Relaxed structures from a DFT study of interstitial H near the interface of Al2O3 on In-terminated InP(001)

They can include metastable forms and reference structures, such as a clean host or a free molecule. Learned potentials proposed many of the starting structures, and made any amorphous part.

A periodic cell (Al116H5In112O196P96, net moment 1 μB), relaxed in HSE06:
525
Lattice="11.8136 11.8136 0 -11.8136 11.8136 0 0.3338 0.4991 31.6408" pbc="T T T"
In -5.38 5.726 0.028
O -3.929 10.821 0.11
O 7.852 10.769 0.116
In 0.509 11.905 0.092
In -11.254 11.966 0.073
In -2.835 14.843 0.111
In -2.838 3.064 0.159
In -0.307 6.293 0.182
In -0.116 17.812 0.198
In 2.79 15.055 0.286
In 2.785 3.458 0.379
In -5.733 11.846 0.433
In 6.056 11.797 0.458
In -2.892 9.21 0.906
In 2.943 9.04 0.985
In -8.874 9.081 0.996
In 8.83 9.171 1.021
P 4.457 4.984 1.57
P 4.519 16.549 1.576
P -1.541 4.65 1.711
P -4.44 13.636 1.683
P 7.416 13.557 1.698
P -1.588 16.445 1.747
P 1.527 1.732 1.831
P -4.507 7.486 1.791
P 10.635 10.705 1.803
P 1.5 13.518 1.842
P 1.364 19.208 1.845
P 1.319 7.433 1.879
P -1.202 10.783 1.871
P -7.276 10.644 2.042
P 7.211 7.593 2.055
P 4.51 10.624 2.063
In -6.004 15.228 3.042
In -0.016 3.197 3.211
In 8.975 12.082 3.195
In -2.888 12.157 3.186
In -0.022 15.017 3.228
In 5.909 15.059 3.158
In 3.063 17.877 3.241
In 2.981 6.04 3.281
In -2.971 6.095 3.272
In 0.025 9.132 3.333
In -2.991 17.963 3.344
In 0.032 20.911 3.327
In -5.849 9.005 3.375
In 2.951 12.142 3.396
In -8.844 12.171 3.389
In 5.908 9.109 3.573
P -1.464 1.752 4.749
P -4.44 4.636 4.748
P -1.478 7.602 4.733
P -4.334 10.596 4.685
P -7.276 13.647 4.708
P 1.535 16.442 4.711
P -4.472 16.453 4.745
P 1.461 4.627 4.757
P -7.396 7.589 4.789
P -10.268 10.564 4.782
P 1.524 10.577 4.82
P 7.498 10.664 4.791
P -1.48 13.587 4.766
P 4.517 13.597 4.756
P -1.433 19.414 4.777
P 4.334 7.602 4.851
In 0.025 0.25 6.199
In -2.942 3.195 6.234
In 2.988 3.196 6.213
In -5.878 6.127 6.236
In 0.02 6.144 6.211
In 5.912 6.147 6.226
In -2.915 9.113 6.205
In 8.915 9.11 6.234
In -5.846 12.082 6.15
In 0.001 12.078 6.211
In 5.979 12.105 6.244
In -2.969 15.031 6.23
In 2.994 15.012 6.234
In 0.08 17.945 6.207
In -8.821 9.108 6.271
In 2.956 9.117 6.326
P 1.514 1.712 7.686
P -1.458 4.675 7.7
P 4.446 4.67 7.71
P -4.402 7.638 7.682
P 1.465 7.618 7.736
P 7.41 7.636 7.686
P -7.315 10.608 7.676
P -1.452 10.583 7.695
P 4.485 10.614 7.714
P 10.386 10.587 7.705
P -4.404 13.523 7.707
P 1.506 13.534 7.693
P -1.44 16.493 7.679
P 4.46 16.484 7.72
P 1.516 19.433 7.719
P 7.427 13.556 7.755
In -2.908 17.981 9.147
In 0.034 3.193 9.156
In 2.978 6.146 9.17
In -2.92 6.168 9.16
In -5.87 9.115 9.162
In 0.001 9.11 9.185
In 5.944 9.111 9.171
In -8.819 12.057 9.157
In -2.919 12.054 9.172
In 2.983 12.07 9.176
In 8.912 12.052 9.186
In -5.88 15.014 9.165
In 0.027 15.013 9.16
In 5.941 15.032 9.202
In 2.996 17.963 9.183
In 0.032 20.917 9.174
P 1.489 4.688 10.643
P -7.326 7.614 10.648
P 4.476 7.608 10.64
P -10.311 10.59 10.64
P -4.388 10.572 10.65
P 1.485 10.594 10.642
P -7.354 13.54 10.642
P -1.431 13.525 10.648
P -4.385 16.503 10.623
P 1.492 16.505 10.643
P -1.421 1.715 10.657
P -4.385 4.706 10.655
P -1.448 7.62 10.666
P 7.428 10.573 10.652
P 4.455 13.549 10.655
P -1.433 19.433 10.653
In -2.891 3.225 12.094
In 2.973 3.215 12.088
In 0.031 6.151 12.148
In 5.973 6.154 12.13
In -2.926 9.089 12.126
In 2.951 9.072 12.057
In 8.894 9.083 12.117
In -5.845 12.085 12.096
In 5.966 12.085 12.098
In -2.897 15.037 12.085
In 2.968 15.033 12.099
In 0.034 17.965 12.149
In 2.959 20.885 12.065
In -5.841 6.167 12.156
In 11.851 12.049 12.153
In 0.026 12.054 12.156
P -7.357 10.552 13.475
P 4.446 10.553 13.469
P 1.493 1.784 13.591
P -1.427 4.656 13.631
P 4.472 4.659 13.574
P 1.504 7.647 13.621
P 7.479 7.59 13.64
P -1.479 10.562 13.619
P 10.338 10.558 13.61
P -4.365 13.585 13.56
P 1.485 13.598 13.596
P 7.446 13.587 13.56
P -1.429 16.466 13.624
P 4.469 16.476 13.583
P 1.509 19.457 13.623
P -4.33 7.598 13.657
In -8.787 12.066 14.904
In 3.019 12.064 14.909
In 2.99 6.121 15.032
In -5.841 9.18 14.966
In 5.965 9.172 14.95
In 8.894 12.108 15.046
In 2.989 17.933 15.043
In -0.054 9.045 15.11
In -2.917 12.115 15.059
In -5.881 14.996 15.058
In 5.932 14.996 15.061
In -0.056 20.854 15.104
In 0.018 3.204 15.158
In -2.865 6.085 15.169
In 0.012 15.018 15.164
In -2.869 17.896 15.159
P 4.589 7.589 16.428
P 1.396 10.75 16.379
P 7.253 10.773 16.449
P -7.174 13.286 16.443
P 4.632 13.289 16.444
P 4.601 19.398 16.431
P 1.402 22.559 16.363
P -4.548 10.774 16.469
P 1.557 4.699 16.583
P -1.429 13.475 16.643
P 10.382 13.472 16.624
P -4.395 16.392 16.625
P 7.416 16.397 16.628
P 1.55 16.512 16.589
P -1.322 7.458 16.73
P -1.328 19.27 16.721
In 2.946 9.114 17.441
In 2.954 20.926 17.423
In -3.013 9.114 17.529
In 8.788 9.112 17.501
In -8.779 14.743 17.641
In 3.03 14.746 17.648
In 6.299 6.43 17.943
In -5.507 6.435 17.958
In 0.298 0.452 18.134
In 8.813 14.793 18.141
In 0.296 12.264 18.166
In -3.004 14.794 18.156
O 1.489 19.754 18.349
In 0.471 6.161 18.447
O 1.481 7.946 18.371
In 6.028 12.155 18.447
In -5.775 12.154 18.452
In 0.464 17.976 18.451
O -4.529 8.103 18.593
O 7.277 8.101 18.574
O 1.48 2.033 18.757
O 1.491 13.841 18.775
O 7.749 13.21 19.13
O -7.404 15.111 19.15
O -4.063 13.211 19.153
O 4.406 15.115 19.155
H -2.236 4.027 19.28
O -9.12 10.118 19.291
O 2.684 10.119 19.311
O 8.613 10.217 19.324
H -2.256 15.85 19.301
O -3.191 10.212 19.356
O 3.316 5.954 19.675
O 3.345 17.781 19.671
Al 1.319 20.803 19.732
Al 1.31 8.987 19.76
O -6.18 10.241 19.813
O 5.629 10.244 19.805
O -7.501 12.473 19.752
O 4.307 12.476 19.756
O 0.64 4.584 19.896
Al -4.683 9.281 19.917
Al 7.125 9.279 19.896
O 0.665 16.395 19.9
O -5.796 17.625 19.941
Al 4.549 4.801 19.994
O -0.388 9.345 20.025
O 11.5 11.783 20.048
Al 4.563 16.617 19.999
O 6.036 17.623 19.956
O -0.379 21.153 19.992
O -0.314 11.791 20.081
Al 1.08 2.91 20.219
Al 1.091 14.721 20.236
Al -1.726 10.64 20.328
Al 10.083 10.631 20.292
Al -7.842 10.823 20.313
Al 3.969 10.827 20.323
O -0.116 6.937 20.626
O -0.12 18.735 20.603
Al -7.471 14.026 20.734
Al 4.349 14.031 20.738
Al 7.932 13.225 20.939
O -0.431 2.447 21.012
Al -3.883 13.214 20.963
O -0.434 14.27 21.007
Al 3.029 6.771 21.149
O 2.246 8.308 21.112
O -5.598 13.971 21.137
O 6.221 13.986 21.112
Al 3.046 18.593 21.143
O 2.241 20.117 21.089
O 2.553 2.911 21.204
O 2.561 14.728 21.23
O -2.318 12.245 21.339
O 9.496 12.243 21.308
Al 0.383 5.479 21.384
O -4.685 8.212 21.381
O 7.119 8.206 21.359
Al 0.398 17.291 21.384
Al -5.651 6.695 21.527
Al 6.147 6.692 21.512
Al -0.865 8.328 21.511
Al -0.864 20.134 21.475
O -2.274 9.531 21.612
O -7.108 15.801 21.578
O 4.715 15.812 21.585
O -2.273 21.318 21.554
Al 11.349 12.576 21.749
O -3.321 14.854 21.714
O 8.505 14.855 21.686
Al -0.473 12.598 21.797
O -8.659 10.624 21.972
O 3.161 10.632 21.992
Al -1.588 3.233 22.139
O 2.047 5.613 22.133
O 4.489 6.857 22.126
O -4.546 11.942 22.144
O 7.278 11.962 22.135
Al -1.589 15.055 22.134
Al -5.158 15.467 22.125
Al 6.663 15.475 22.108
O 2.061 17.441 22.13
O 4.502 18.698 22.133
O -7.587 12.966 22.335
O 4.25 12.972 22.337
O -0.941 4.87 22.399
O -0.927 16.687 22.405
O -10.611 12.695 22.534
O 1.211 12.698 22.547
O -4.952 17.237 22.537
O 6.884 17.236 22.541
Al 3.008 4.045 22.566
O -1.982 7.37 22.634
Al 2.146 9.234 22.639
Al 3.022 15.871 22.59
O -1.97 19.187 22.616
Al -3.367 20.361 22.636
Al 2.131 21.045 22.611
Al -3.376 8.544 22.678
O 0.325 9.029 22.696
O 0.314 20.842 22.668
Al -5.912 12.86 22.798
Al 5.925 12.885 22.8
Al -2.888 11.484 23.001
Al 8.927 11.523 22.985
Al -9.001 12.102 22.985
Al 2.83 12.125 22.988
O -0.99 11.435 23.203
O 10.822 11.441 23.161
O -0.879 14.088 23.442
O -0.881 2.309 23.473
O -5.394 14.474 23.587
O 6.471 14.483 23.555
Al -1.616 17.831 23.647
Al -1.621 6.004 23.651
O 1.576 3.683 23.754
O 2.882 8.083 23.795
O 8.525 9.974 23.804
O 1.566 15.52 23.769
O 2.853 19.894 23.773
Al 0.969 2.007 23.943
O 4.099 4.695 23.864
O -3.305 9.954 23.858
O 4.096 16.547 23.87
Al 3.791 6.52 23.987
O -4.24 7.678 24.026
Al -0.06 10.201 23.985
Al 0.993 13.833 23.95
Al 3.775 18.355 23.962
O -4.22 19.521 24.001
Al -0.073 22.019 23.951
O -3.03 12.891 24.146
Al -4.626 5.987 24.241
O 8.798 12.909 24.154
Al -4.679 17.846 24.233
O 1.756 22.119 24.215
O 1.768 10.297 24.252
O -2.949 17.009 24.415
O -2.934 5.171 24.451
O -9.073 12.975 24.546
O 2.755 13.03 24.537
O -0.148 6.333 24.596
O -5.723 12.211 24.574
O 6.117 12.256 24.579
O -0.154 18.151 24.626
Al 1.129 5.076 24.836
O 5.312 6.894 24.785
Al -4.537 13.504 24.776
Al 7.298 13.553 24.773
Al 1.134 16.899 24.872
O 5.263 18.622 24.871
Al -1.571 13.438 25.096
Al 10.235 13.469 25.123
Al 8.177 8.964 25.234
Al 2.37 20.763 25.236
O 2.553 5.938 25.35
Al -3.666 8.932 25.291
Al 2.38 8.932 25.262
Al -6.781 16.125 25.285
O 0.205 1.404 25.414
O -0.833 9.543 25.421
O 0.213 13.223 25.408
Al 4.975 16.406 25.402
O -5.093 16.551 25.38
O 6.724 16.568 25.425
O 2.565 17.754 25.389
O -0.843 21.385 25.4
O -5.478 9.54 25.583
O 6.356 9.605 25.573
O -2.386 19.404 25.73
O -2.391 7.57 25.761
Al -3.335 15.927 25.837
Al -3.359 4.13 25.922
Al -0.473 7.741 25.879
Al -0.479 19.582 25.881
O -1.654 3.327 26.008
Al 5.407 8.199 25.973
O -1.636 15.129 25.964
Al -6.435 8.143 26.053
Al -5.762 11.213 26.052
Al 6.062 11.278 26.057
Al -8.171 13.102 26.064
Al 3.656 13.228 26.055
O -7.193 14.625 26.116
O 4.553 14.805 26.139
O -4.02 14.298 26.192
O 7.784 14.3 26.228
O 1.005 4.255 26.424
O 1.23 8.284 26.396
O 3.722 8.691 26.389
O 1.214 20.129 26.375
O 3.699 20.543 26.35
O -2.103 12.263 26.485
O 9.692 12.292 26.509
O 0.988 16.105 26.462
O 4.553 11.846 26.739
O 4.462 5.201 26.849
O 8.587 9.74 26.829
O -7.277 11.74 26.76
O -3.243 9.712 26.89
Al -1.562 10.502 26.885
Al 10.256 10.541 26.86
Al 0.719 0.969 27
Al 0.724 12.792 26.994
O 4.445 17.157 27.03
Al 2.58 5.036 27.087
O -0.732 6.519 27.213
Al -2.497 6.638 27.25
O 6.533 7.415 27.161
O 0.237 11.173 27.241
Al 2.56 16.912 27.159
Al -2.531 18.474 27.209
O 0.21 22.983 27.246
Al -0.424 3.592 27.255
O -5.286 7.455 27.262
O -9.447 13.204 27.317
O 2.363 13.254 27.302
Al -0.446 15.422 27.254
O -0.767 18.431 27.277
O -4.906 12.075 27.385
O 6.916 12.075 27.439
O -3.184 16.87 27.353
O -3.213 5.061 27.453
Al -3.413 13.074 27.561
Al 8.394 13.129 27.61
Al 2.574 19.905 27.745
Al 2.608 8.033 27.756
Al -7.015 15.388 27.856
Al 4.76 15.479 27.897
O -0.298 1.992 28.043
Al 5.491 6.214 27.952
O 1.94 6.383 28.09
O -0.283 13.825 28.054
O 1.88 18.258 28.129
Al 7.646 8.94 28.167
O 3.07 3.76 28.31
Al -4.166 8.861 28.255
Al 5.514 18.153 28.284
O -1.002 9.418 28.413
O 3.022 15.614 28.376
O -1.016 21.23 28.433
Al -6.438 12.131 28.543
Al 5.361 12.205 28.539
O 4.126 19.374 28.548
Al 0.28 6.131 28.57
O 4.228 7.377 28.575
O 6.045 9.575 28.587
O -5.731 9.692 28.633
O -6.937 13.858 28.646
O 4.85 13.91 28.634
O -5.661 16.46 28.558
Al 0.23 18.013 28.632
O -3.07 19.301 28.627
O -2.979 7.476 28.664
O -3.294 14.461 28.672
O 6.103 16.46 28.658
O -0.118 4.427 28.826
O 2.02 9.491 28.835
Al 0.421 10.343 28.757
O 8.463 14.521 28.752
Al -3.904 16.054 28.804
O -0.16 16.283 28.837
O 1.985 21.344 28.844
Al 0.395 22.177 28.775
Al 3.037 13.735 28.935
Al 7.827 16.098 28.928
O -2.601 12.121 29.037
Al -8.764 13.719 28.951
O 9.21 12.202 29.081
O -8.137 11.932 29.348
O 3.675 11.94 29.32
Al -1.141 13.008 29.412
Al 10.695 13.043 29.443
Al 5.175 8.486 29.587
Al -6.653 8.564 29.571
O 8.459 9.637 29.616
Al -1.897 20.234 29.635
Al -1.804 8.401 29.676
O -3.336 9.549 29.748
O -0.306 7.129 29.815
O -5.726 7.098 29.95
O 0 11.689 29.889
O -0.294 19.015 29.944
O -0.018 23.51 29.913
Al -8.807 10.494 29.973
Al 3.027 10.493 29.958
Al -3.772 11.209 29.996
Al 8.04 11.262 30
O -5.368 12.022 30.021
O 6.414 12.016 30.029
O 1.703 2.135 30.119
O 1.734 13.954 30.149
Al 0.557 15.275 30.148
Al 0.581 3.507 30.209
O 6.158 7.174 30.352
O -3.338 16.659 30.365
O -3.73 4.843 30.64
O -0.914 2.511 30.729
O 4.139 9.324 30.68
O -7.659 9.368 30.717
O -0.905 14.277 30.71
H 5.578 6.647 30.931
H 4.277 14.796 30.872
H -7.656 14.898 30.909
O 1.266 4.763 31.227
O 1.294 16.515 31.19
O -1.468 8.421 31.428
O -9.713 10.819 31.433
O 2.132 10.824 31.423
O -2.133 19.905 31.37
In -3.778 18.448 31.519
